{"formula": "Zr2VAl3", "sg": "#166", "xc": "PBEsol", "bulk elastic modulus [GPa]": 123}
{"formula": "Chevrel-phase BiMo6Se8", "xc": "r2SCAN", "ρ_calc [g/cm³]": 7.41, "ΔE vs. competing phases [meV/atom]": 50, "energy of cohesion [eV per atom]": 4.30, "density of states at the Fermi energy [per eV per atom]": 0.47}